We ran r2SCAN on Ru3Ti in Pm-3m, #221 and found that its DOS within ~0.2 eV of E_F is 1.089 states/eV per atom and its mean carrier speed at the Fermi energy is 4.607 10⁵ m/s. When Li2GeSe2Te in Imm2 (-1.5% biaxial strain in the (001) plane) is calculated with r2SCAN, the d_max from Te to its first coordination shell is 2.864 Å and the (001) out-of-plane strain is 1.737 %. We ran MACE-MPA-0 (machine-learned potential) on CoAuTa in P63/mmc, #194 (remark: without LO-TO splitting) and found that its highest optical phonon frequency at Γ is 196 cm^-1. When InYCO in R-3m, #166 is calculated with SOGGA, the orientationally averaged effective hole mass (harmonic average) is 0.250 mₑ.